Calculated properties

## rhombohedral Ge2SeTe (No. 160), point defect N(Se)
HSE06 results
E(0/-1) - E_VBM: 0.01 eV
E_CBM - E(0/-1): 0.44 eV

## double perovskite Ba2ScTaO6 (Fm-3m), N on O's site
HSE06 results
E(+1/0) - E_VBM: 1.42 eV
E_CBM - E(+1/0): 3.24 eV
E(0/-1) - E_VBM: 1.79 eV
E_CBM - E(0/-1): 2.87 eV

## rhombohedral AsSbSe2Te (No. 160), point defect Ge(As)
HSE06 results
E(0/-1) - E_VBM: 0.00 eV
E_CBM - E(0/-1): 0.48 eV

## monoclinic Ba2GeSe2Te2 (No. 11), point defect N(Se)
HSE06 results
remark: further charges may be stable
E(0/-1) - E_VBM: 0.38 eV
E_CBM - E(0/-1): 1.17 eV

## ordered chalcopyrite P2SnZn, point defect O(P)
r2SCAN with HSE06 band edges results
remark: further charges may be stable
E(+1/-1) - E_VBM: 0.92 eV
E_CBM - E(+1/-1): 0.76 eV

## hexagonal O9Si3SnSr (No. 188), point defect Al(Sn)
HSE06 results
remark: further charges may be stable
E(0/-1) - E_VBM: 0.93 eV
E_CBM - E(0/-1): 4.79 eV

## tetragonal CdSe2Zn (No. 115), point defect Se(Cd)
HSE06 results
remark: further charges may be stable
E(+2/+1) - E_VBM: 0.10 eV
E_CBM - E(+2/+1): 1.74 eV
E(+1/0) - E_VBM: 0.44 eV
E_CBM - E(+1/0): 1.40 eV
E(0/-2) - E_VBM: 1.77 eV
E_CBM - E(0/-2): 0.07 eV

## monoclinic Ba2P2S6 (No. 14), point defect Cl(S), site 4e at 0.14 0.21 0.96
DD-RSH-CAM results
remark: further charges may be stable
E(+1/-1) - E_VBM: 2.58 eV
E_CBM - E(+1/-1): 2.50 eV